{"compound": "Pt3S5O", "space_group": "R3", "method": "HSE06+D3(BJ)", "remark": "doubtful", "average electron effective mass [m0]": 0.46}
{"compound": "LuHTeSe", "space_group": "Pm", "method": "rVV10", "remark": "without LO-TO splitting", "top zone-centre optical mode [cm-1]": 2241}
{"compound": "ScPtAg", "space_group": "I4mm", "method": "DFT (r2SCAN)", "crystallographic density D_x [g/cm^3]": 10.86, "mean NN distance [angstrom]": 2.788, "lattice parameter a [angstrom]": 3.461, "lattice constant c [angstrom]": 8.877, "average Pt-site bond length (10 nearest neighbors) [angstrom]": 2.870}
{"compound": "CaPbHfZrO6", "space_group": "Cm", "method": "DFT (r2SCAN)", "remark": "doubtful: the cell and its end members may not have kept one structure", "energy relative to the composition-weighted average of CaPbHf2O6 and CaPbZr2O6 in their Imm2 forms [meV atom⁻¹]": 0.093}
{"compound": "Ga3AlPAs3", "space_group": "Amm2", "system": "(001)-plane biaxial strain: +1.5%", "method": "DFT-PBEsol", "volume [Å3/atom]": 22.4}
{"compound": "HfTiV4Mn6", "space_group": "I4/mmm", "method": "DFT-PBEsol", "volume [Å3/atom]": 12.2}
{"compound": "Tl3TaS4", "space_group": "I-43m", "method": "PET-OMat-S (machine-learned potential)", "lowest optical phonon frequency at Γ (imaginary shown as negative) [cm-1]": 16.89}
{"compound": "RbLiZnS2", "space_group": "I-4m2", "method": "DFT (r2SCAN)", "volume [Å3/atom]": 21.6}
{"compound": "Ti2PtIn", "space_group": "P4/mmm", "method": "DFT-PBEsol", "C13 [GPa]": 133.3, "C33 [GPa]": 212.4, "C44 [GPa]": 88.64, "isotropic Poisson ratio (VRH)": 0.353, "longitudinal acoustic velocity (polycrystalline average) [km s⁻¹]": 4.687, "polycrystalline transverse sound velocity [km s⁻¹]": 2.236}
{"compound": "CsKNaSb", "space_group": "P-3m1", "system": "-3% uniaxial strain along [11-20]", "method": "DD-r2SCANH", "theoretical minimum vertical band gap [eV]": 1.381}
{"compound": "CdHgO2", "space_group": "Pmmn", "method": "rVV10", "remark": "doubtful: the cell and its end members may not have kept one structure", "energy relative to the composition-weighted average of HgO and CdO in their Pnma forms [meV atom⁻¹]": 64.07}
{"compound": "AlInGa2S4Se2", "space_group": "P1", "system": "uniaxial [010] strain of +2.4%", "method": "DFT (r2SCAN)", "strain energy per atom [meV atom⁻¹]": 1.931, "stress along the uniaxial loading direction (positive for tension) [GPa]": 1.053}
{"compound": "YO2", "space_group": "P-1", "method": "hybrid DFT (HSE06)", "electronic DOS in a window of about ±0.2 eV centered on the Fermi energy [states/eV per atom]": 0.176}
{"compound": "Cu3Ag3O2", "space_group": "P1", "method": "HSE12", "volume [Å3/atom]": 13.3}
{"compound": "Cu2ZnSiSe2Te2", "space_group": "Fmm2", "system": "+1% uniaxial strain along [001]", "method": "hybrid DFT (HSE06)", "volume [Å3/atom]": 24.2}
{"compound": "spinel ZnGa2O4", "system": "uniaxial [110] strain of -1.5%", "method": "DFT (r2SCAN)", "theoretical energy band gap [eV]": 3.22}
{"compound": "LiPbTeF", "space_group": "P4/nmm", "system": "6 GPa", "method": "DFT-PBEsol", "theoretical minimum vertical band gap [eV]": 0.946}
{"compound": "AsSb3STe5", "space_group": "R3m", "method": "optB88-vdW", "volume [Å3/atom]": 30.9}
{"compound": "TiTe3", "space_group": "P4/mmm", "method": "DFT (r2SCAN)", "remark": "doubtful", "⟨v_F⟩ [10⁵ m/s]": 7.944}
{"compound": "Ta2Pd", "space_group": "Fmmm", "method": "vdW-DF3-opt1", "electronic DOS in a window of about ±0.2 eV centered on the Fermi energy [states/eV per atom]": 0.737, "⟨v_F⟩ [10⁵ m/s]": 4.730}
{"compound": "Cs2Sn2Te5S", "space_group": "P1", "method": "DFT (r2SCAN)", "bulk modulus B_0 [GPa]": 12}
{"compound": "Sc2PtPd", "space_group": "P4/mmm", "method": "hybrid DFT (HSE06)", "elastic-constant Debye temperature T_D [K]": 268.5}
{"compound": "MgSnO2", "space_group": "I4mm", "system": "+1% biaxial strain in the (100) plane, other dimensions held", "method": "PET-OMat-S+D3(BJ) (machine-learned potential)", "lowest optical phonon frequency at Γ (imaginary shown as negative) [cm-1]": 199.9}
{"compound": "gamma-Ge3N4", "space_group": "Fd-3m", "method": "PET-OMat-S (machine-learned potential)", "ΔE relative to P63/m [meV atom⁻¹]": 108.7}